r²SCAN+rVV10 predicts that a (011) slab of K2PbSnIBrCl4 [P-1, No. 2] has a surface energy σ of 0.24 J/m^2.
r2SCAN predicts that a (012) slab of barium aluminum niobate [Pmc21, No. 26] (remark: perhaps lowered by a distortion) has a surface energy σ of 0.81 J/m^2.
r2SCAN predicts that a (100) slab of CaCu2Sn [Fm-3m, No. 225] has a surface energy σ of 0.81 J/m^2.
r2SCAN gives a (010) slab of Ba2Sr4Hf3O10S2 [Cmce, No. 64] a surface energy σ of 0.38 J/m^2.
r²SCAN+rVV10 gives a (11-22) slab of LiSrAs [P-6m2, No. 187] a surface energy σ of 0.79 J/m^2.
r²SCAN+rVV10 gives a (100) slab of indium(I) tetrafluoroborate [Pnma, No. 62] a surface energy σ of 0.21 J/m^2.
r2SCAN predicts that a (4-3-11) slab of Th3Pt4 [R-3, No. 148] has a surface energy σ of 1.27 J/m^2.
r2SCAN predicts that a (111) slab of ZrCu4Zn [F-43m, No. 216] has a surface energy σ of 1.78 J/m^2.